Calculated properties

Formula & Space group & System & Method & Computed min. direct gap [eV] \\
\hline
CdSb-type ZnAs & - & uniaxially strained by -2.4% along [010], zero transverse strain & HSE & 1.452 \\
trigonal CdPb$_2$S$_3$ & P$\bar{3}$m1 & - & DD-r²SCANH & 1.473 \\